DFT results

C₂₄H₃₂N₆NiO₁₂ [P1̄] / r2SCAN+rVV10 / atomic volume 8.7 Å3/atom